Within PBE+D3(BJ), SnMgO2 (P4mm) (remark: doubtful) is found to have a hole mass (harmonic mean over directions) of 1.685 m_e.
LiAuIn2Se4 (I-4) was studied in PBE, where its hole mass (harmonic mean over directions) equals 0.182 m_e.
SrHfTa2O8 (Cm) (under biaxial strain of +1.5% in the (001) plane, other dimensions fixed) was studied in PBE (remark: doubtful), where its hole mass (harmonic mean over directions) equals 3.022 m_e.
Within PBE, scandium oxide (Sc2O3) (Pbcn) (remark: doubtful) is found to have a hole mass (harmonic mean over directions) of 1.385 m_e.
PbMg4S5 (I4/mmm) was studied in PBEsol, where its hole mass (harmonic mean over directions) equals 0.102 m_e.
YAl3O6 (R3) was studied in PBEsol (remark: doubtful), where its hole mass (harmonic mean over directions) equals 1.033 m_e.
Within PBE, zinc metatitanate (ZnTiO3) (C2/m) (remark: doubtful) is found to have a hole mass (harmonic mean over directions) of 2.367 m_e.
Within PBEsol, barium indium tantalate (Ba2InTaO6) (P4/mmm) (remark: doubtful) is found to have a hole mass (harmonic mean over directions) of 0.611 m_e.
Within vdW-DF-C09, Mg2SnGeO6 (R3) (ε_[1-100] = +0.8%, uniaxial) (remark: doubtful) is found to have a hole mass (harmonic mean over directions) of 1.886 m_e.
Within PBEsol, Ge4SnSiN8 (R3m) (+0.5% biaxial strain in the (0001) plane) is found to have a hole mass (harmonic mean over directions) of 0.717 m_e, an energy relative to the unstrained cell of 0.804 meV/atom and a mean in-plane stress, positive in tension of 2.778 GPa.
Na2CaZrO4 (P-1) was studied in PBE (remark: doubtful), where its hole mass (harmonic mean over directions) equals 1.422 m_e.
MgHgZnTe3 (Imm2) (ε_[010] = -2%, uniaxial) was studied in PBEsol+U, where its hole mass (harmonic mean over directions) equals 0.177 m_e.
SnGeS3Se (P1) (biaxial ε∥ = -1.5%, (001) plane) was studied in PBEsol (remark: doubtful), where its hole mass (harmonic mean over directions) equals 0.497 m_e.
Cd3In2GeO8 (Cm) (uniaxial strain ∥ [100]: -3%, transverse dimensions constant) was studied in PBE, where its hole mass (harmonic mean over directions) equals 3.569 m_e.
AlScTa2O8 (I-4) was studied in PBE (remark: doubtful), where its hole mass (harmonic mean over directions) equals 1.488 m_e.
Within mBJ, spinel magnesium gallate (under biaxial strain of -3% in the (001) plane, other dimensions fixed) (remark: doubtful) is found to have a hole mass (harmonic mean over directions) of 1.605 m_e.
Within PBEsol, ordered Al0.5Ga1.5O3 (Cm) (remark: doubtful) is found to have a hole mass (harmonic mean over directions) of 3.189 m_e.
ordered SnS1.25Se0.75 (Pm) (Pm site ordering, fraction of unlike pairs = 50%) was studied in PBE+D3(BJ), where its hole mass (harmonic mean over directions) equals 0.586 m_e.
Within r²SCAN, ordered Sn0.2Ge0.4Si0.4 (Cm) is found to have a hole mass (harmonic mean over directions) of 0.118 m_e.
ordered Sn0.125Si0.875C (Pm) ([010]–[100] shear strain: +3%) was studied in GFN1-xTB (tight binding), where its hole mass (harmonic mean over directions) equals 1.134 m_e, its energy relative to the unstrained cell equals 4.055 meV/atom and its shear stress equals 3.763 GPa.
Within r²SCAN, LuScGa6N8 (C2/m) (remark: doubtful: the gap is so narrow that the bands may be inverted) is found to have a hole mass (harmonic mean over directions) of 0.353 m_e.
cubic SbRb3 was studied in PBE, where its hole mass (harmonic mean over directions) equals 0.885 m_e.
Within revPBE+D3(BJ), a sheet of In3GaSe3S (+2.4% biaxial strain in its plane) is found to have a hole mass (harmonic mean over directions) of 2.621 m_e.
Pb2SnI6 (P3m1) (under biaxial strain of +4.5% in the (0001) plane, other dimensions fixed) was studied in rev-vdW-DF2, where its hole mass (harmonic mean over directions) equals 1.998 m_e.